Computed values

| Compound | Space group | Theory | Result |
|---|---|---|---|
| BaNi4Si4 | I4/m | r²SCAN | B_0 117 GPa |
| Co3Ti(PO4)4 | Pm | r2SCAN+U | electron effective mass 20.00 m₀ |